Task: estimate the r²SCAN+rVV10 result for a surface Rh atom (bonded to H and 9 Rh; level with the adsorbate-free surface's top heavy atom; one of 2 alike) beside reacted MeSH (split into CH3S (on Rh) and H (on Rh)) on bare (111)-oriented rhodium surface (1.01 nm⁻² coverage) (remark: other products may be lower).
Answer: d(Rh–H) 1.85 Å, shortest Rh–Rh bond length 2.64 Å and Rh-Rh bond length (max) 2.74 Å